non-crystalline InGaZnO4 formed by cooling at 270 kelvin per picosecond, O atom (bonded to 1 In and 2 Ga; 2.72 Å from the defect) at an O vacancy (charge 0; the missing O was bonded to 3 In and 1 Ga; nearest metals In at 1.5 Å, In at 2.1 Å, In at 2.4 Å, Ga at 2.8 Å and In at 3.7 Å) by r2SCAN (remark: not checked against measurements; a learned potential made the glass; with the core hole its sign may differ) → O 1s BE shift (initial state only) vs. mean O BE of the defect-free film 0.33 eV, defect-induced initial-state shift in the O 1s binding energy of the same atom 0.17 eV